{"compound": "CH3NHCH adsorbed on Cu(111)", "method": "rev-vdW-DF2", "shortest bond from adsorbate C to surface Cu [Å]": 1.99, "C-H bond length within the adsorbate [Å]": 1.10, "longest C-N bond length within the adsorbate [Å]": 1.45, "N-H bond length within the adsorbate [Å]": 1.03}